Simulation summary

Formula, Case, Method, Distance between the zirconium and silicon atoms [Å], Zr–O distance (center to ligand) [Å], Angle O-Zr-O [deg], θ_min(O–Zr–Si) [deg], Maximum bond angle θ(O-Zr-Si) [deg]
gaseous Zr(SiMe3)(OMe)3, name: trimethoxo(trimethylsilyl)zirconium, ωB97X-D3(BJ), 2.722, 1.923, 115, 102, 103